DFT results

WCo2Al (P4/mmm)
functional: MACE-MPA-0 (machine-learned potential)
stiffness matrix element C44: 149.3 GPa
νH: 0.294
vL (polycrystal): 6.194 km s⁻¹
aggregate shear-wave velocity VS: 3.343 km s⁻¹
Debye characteristic temperature from elastic data: 481.5 K